Simulation summary

With DFT-r2SCAN, we obtain for the rock-salt TiN(001) / bcc Mo(110) junction (bottom-up sequence, lattice matching 5:7 (surface cells), largest strain 2.6%, in-plane rotation of close-packed rows 9° per successive crystal) (remark: this method missed its lab check; an idealized interface) an interfacial work of adhesion between the TiN underlayer and the Mo overlayer of 2.66 J m⁻².

Calculations on the Al/Ru/Al sandwich with fcc (111) leads and a 4-plane hcp Ru(0001) spacer (bottom → top, strain ε_max = 3%, 0° between close-packed rows, aligned leads) with DFT-r2SCAN (remark: this method missed its lab check; an idealized interface) yield a W_ad of the Ru/upper Al interface of 4.84 J m⁻².

With DFT-PBEsol, we obtain for the bcc Mo(110) / Al3-terminated C15 Al2Ca(111) junction (stack given from the bottom up, 12/3 in-plane cell matching, maximum strain 2.6%, parallel close-packed rows) (remark: the same calculation in r2SCAN missed its lab check; an idealized interface) a W_a for Al₂Ca over Mo of 3.82 J m⁻².

With RPBE, we obtain for the Rh (fcc)/CoSi (B20) interface in the (111)/(001) orientation (bottom-up sequence, lattice matching 15:5 (surface cells), largest strain 1.6%, in-plane rotation of close-packed rows 3° per successive crystal) (remark: the same calculation in r2SCAN missed its lab check; an idealized interface) a W_a for CoSi over Rh of 2.99 J m⁻².

Calculations on the Ir(111)/Ta(110)/Ir(111) heterostructure (fcc/bcc/fcc, 4 atomic planes of Ta) (written from the bottom layer up, lattice-matched with 6:5:6 surface cells, strains up to 0.9%, close-packed rows misoriented by 19° at the lower interface and 19° at the upper, upper lead a twin of the lower) with RPBE (remark: the same calculation in r2SCAN missed its lab check; an idealized interface) yield a W_ad of the Ta/upper Ir interface of 4.88 J m⁻².

Calculations on the MnP-type NiSi(010) / 4 atomic planes of rock-salt TiN(001) / MnP-type NiSi(010) junction (bottom/middle/top, surface cell ratio 5:16:5, ε_max = 3%, in-plane rotation of close-packed rows between adjacent crystals 3° (lower interface), 3° (upper interface)) with RPBE (remark: the same calculation in r2SCAN missed its lab check; an idealized interface; a lower structure may exist) yield a work of adhesion (between the lower NiSi and the TiN) of 0.75 J/m² and an interfacial work of adhesion, TiN to upper NiSi of 0.79 J m⁻².

With DFT-r2SCAN, we obtain for the fcc Cu(111) / 3 atomic planes of Ta-terminated WC-type TaN(0001) / fcc Cu(111) junction (written from the bottom layer up, lattice-matched with 4:3:4 surface cells, strains up to 0.4%, close-packed rows misoriented by 30° at the lower interface and 30° at the upper, upper lead a twin of the lower) (remark: this method missed its lab check; an idealized interface; it has moments that may be an artifact) a W_ad between the TaN and the upper Cu of 3.91 J m⁻².

With RPBE, we obtain for the Ir(111) (A1)/RuSi(110) (CsCl prototype) heterojunction (stack given from the bottom up, 13/7 in-plane cell matching, maximum strain 1%, parallel close-packed rows) (remark: the same calculation in r2SCAN missed its lab check; an idealized interface) a W_a for RuSi over Ir of 3.20 J m⁻².